| crystal | symmetry | functional | result | lab value |
|---|---|---|---|---|
| Ba8Y4CuW3O24 | I4/mmm | DFT (r2SCAN) | gap slope with pressure -64.7 meV/GPa; computed gap slope with log volume 8.72 eV; hydrostatic bulk modulus 135 GPa | - |
| Ba2 Mn1 Te3 | Cmcm | r2SCAN+rVV10 | gap slope with pressure -118 meV/GPa; computed gap slope with log volume 2.76 eV; computed least direct gap slope with log volume 1.75 eV; log moment slope with log volume 0.05; hydrostatic bulk modulus 23.4 GPa | - |
| SrGa2SnO6 | R-3 | DFT (r2SCAN) | gap slope with pressure 53.3 meV/GPa; computed gap slope with log volume -5.76 eV; computed least direct gap slope with log volume -5.46 eV; hydrostatic bulk modulus 108 GPa | - |
| akimotoite (MgSiO3) | R-3 | DFT (r2SCAN) | gap slope with pressure 61.2 meV/GPa; computed gap slope with log volume -12.8 eV; computed least direct gap slope with log volume -12.1 eV; hydrostatic bulk modulus 210 GPa | bulk modulus 212 GPa (ilmenite structure, 298 K, adiabatic) |
| Zn2P4O12·8H2O | P-1 | DFT (r2SCAN) | gap slope with pressure 32.9 meV/GPa; computed gap slope with log volume -1.21 eV; computed least direct gap slope with log volume -1.21 eV; hydrostatic bulk modulus 36.7 GPa | - |
| YGeF7 | P21/c | DFT (r2SCAN) | gap slope with pressure 75.3 meV/GPa; computed gap slope with log volume -4.72 eV; computed least direct gap slope with log volume -4.72 eV; hydrostatic bulk modulus 62.7 GPa | - |
| C13H10N4S | C2/c | r2SCAN+rVV10 | gap slope with pressure -45.4 meV/GPa; computed gap slope with log volume 0.50 eV; computed least direct gap slope with log volume 0.40 eV; hydrostatic bulk modulus 11.0 GPa | - |
| Gd2SiO4(CO3) | P-1 | DFT (r2SCAN) | gap slope with pressure 58.8 meV/GPa; computed gap slope with log volume -6.90 eV; computed least direct gap slope with log volume -6.90 eV; log moment slope with log volume 0.01; hydrostatic bulk modulus 117 GPa | - |
| pertechnetyl fluoride | P21/c | r2SCAN+rVV10 | gap slope with pressure -27.2 meV/GPa; computed gap slope with log volume 0.66 eV; computed least direct gap slope with log volume 0.88 eV; hydrostatic bulk modulus 24.3 GPa | - |
| Ca2Ge7O16 | P-4b2 | DFT (r2SCAN) | gap slope with pressure 55.0 meV/GPa; computed gap slope with log volume -6.82 eV; computed least direct gap slope with log volume -6.61 eV; hydrostatic bulk modulus 124 GPa | - |
| CdZn4Se5 | P3m1 | DFT (r2SCAN) | gap slope with pressure 33.4 meV/GPa; computed gap slope with log volume -2.04 eV; computed least direct gap slope with log volume -2.04 eV; hydrostatic bulk modulus 60.9 GPa | - |
| F6 Sn1 Ti1 | Fm-3m | DFT (r2SCAN) | gap slope with pressure -169 meV/GPa; computed gap slope with log volume 9.43 eV; computed least direct gap slope with log volume 9.43 eV; hydrostatic bulk modulus 55.9 GPa | - |
| Al1 Ir2 Sb1 Ta2 | I-42d | DFT (r2SCAN) | gap slope with pressure -4.2 meV/GPa; computed gap slope with log volume 0.85 eV; computed least direct gap slope with log volume 0.85 eV; hydrostatic bulk modulus 199 GPa | - |
| Ga1 In1 Sr2 Te5 | Cmc21 | r2SCAN+rVV10 | gap slope with pressure -43.1 meV/GPa; computed gap slope with log volume 1.48 eV; computed least direct gap slope with log volume 0.66 eV; hydrostatic bulk modulus 34.4 GPa | - |
| ordered Hg0.5Zn0.5Te | I-42d | r2SCAN+rVV10 | gap slope with pressure 75.1 meV/GPa; computed gap slope with log volume -3.58 eV; computed least direct gap slope with log volume -3.58 eV; hydrostatic bulk modulus 47.7 GPa | - |
| Gd6IrO12 | R-3 | DFT (r2SCAN) | gap slope with pressure -14.7 meV/GPa; computed gap slope with log volume 2.17 eV; log moment slope with log volume 0.03; hydrostatic bulk modulus 148 GPa | - |
| gamma-bismuth stannate | - | DFT (r2SCAN) | gap slope with pressure 5.9 meV/GPa; computed gap slope with log volume -1.03 eV; computed least direct gap slope with log volume -2.00 eV; hydrostatic bulk modulus 176 GPa | - |
| F11 Ge2 Sr1 | Ima2 | DFT (r2SCAN) | gap slope with pressure 53.4 meV/GPa; computed gap slope with log volume -1.86 eV; computed least direct gap slope with log volume -2.13 eV; log moment slope with log volume 0.00; hydrostatic bulk modulus 34.8 GPa | - |
| Ag4 O4 S1 Te1 | P213 | DFT (r2SCAN) | gap slope with pressure 90.6 meV/GPa; computed gap slope with log volume -3.98 eV; computed least direct gap slope with log volume -3.11 eV; hydrostatic bulk modulus 43.9 GPa | - |
| Ca1 O8 P2 V1 | C2/m | r2SCAN+U | gap slope with pressure -0.9 meV/GPa; computed gap slope with log volume 0.07 eV; computed least direct gap slope with log volume -0.26 eV; log moment slope with log volume 0.26; hydrostatic bulk modulus 73.4 GPa | - |
| Cs1 F6 Na1 Ti1 | Pbcm | DFT (r2SCAN) | gap slope with pressure 21.9 meV/GPa; computed gap slope with log volume -0.68 eV; computed least direct gap slope with log volume -0.73 eV; hydrostatic bulk modulus 31.3 GPa | - |
| Ce1 Cs3 F6 | Fm-3m | r2SCAN+U | gap slope with pressure 20.2 meV/GPa; computed gap slope with log volume -0.54 eV; computed least direct gap slope with log volume -0.55 eV; log moment slope with log volume -0.01; hydrostatic bulk modulus 26.8 GPa | - |
| Br1 O4 W1 Y1 | C2/m | DFT (r2SCAN) | gap slope with pressure -24.5 meV/GPa; computed gap slope with log volume 1.93 eV; hydrostatic bulk modulus 78.5 GPa | - |
| CsLaTe2 | R-3m | r2SCAN+rVV10 | gap slope with pressure -75.3 meV/GPa; computed gap slope with log volume 2.10 eV; computed least direct gap slope with log volume 2.40 eV; hydrostatic bulk modulus 27.9 GPa | - |
| V3S5 | P1 | DFT (r2SCAN) | gap slope with pressure -16.5 meV/GPa; computed gap slope with log volume 0.90 eV; computed least direct gap slope with log volume 1.04 eV; log moment slope with log volume 2.66; hydrostatic bulk modulus 54.6 GPa | - |
| Ba3 O6 P1 | Cm | DFT (r2SCAN) | gap slope with pressure -21.5 meV/GPa; computed gap slope with log volume 1.02 eV; computed least direct gap slope with log volume 1.31 eV; log moment slope with log volume 0.06; hydrostatic bulk modulus 47.2 GPa | - |
| C11H18O3S2 | C2 | r2SCAN+rVV10 | gap slope with pressure -15.9 meV/GPa; computed gap slope with log volume 0.18 eV; computed least direct gap slope with log volume 0.16 eV; hydrostatic bulk modulus 11.2 GPa | - |
| Li2MnBr4 | Cmmm | r2SCAN+U | gap slope with pressure -68.7 meV/GPa; computed gap slope with log volume 1.51 eV; computed least direct gap slope with log volume 1.51 eV; log moment slope with log volume 0.01; hydrostatic bulk modulus 22.0 GPa | - |
| CuMg14ZnO16 | P4/mmm | DFT (r2SCAN) | gap slope with pressure -7.7 meV/GPa; computed gap slope with log volume 1.30 eV; hydrostatic bulk modulus 168 GPa | - |
| SrCo(PO4)2 | P-1 | r2SCAN+U | gap slope with pressure 33.6 meV/GPa; computed gap slope with log volume -1.09 eV; computed least direct gap slope with log volume -1.66 eV; log moment slope with log volume 0.72; hydrostatic bulk modulus 32.6 GPa | - |
| NiInTeO6 | P42nm | r2SCAN+U | gap slope with pressure 30.0 meV/GPa; computed gap slope with log volume -4.95 eV; log moment slope with log volume 2.23; hydrostatic bulk modulus 165 GPa | - |
| Ca6 F1 N1 Si2 | Fm-3m | DFT (r2SCAN) | gap slope with pressure -27.3 meV/GPa; computed gap slope with log volume 1.51 eV; computed least direct gap slope with log volume 1.51 eV; hydrostatic bulk modulus 55.4 GPa | - |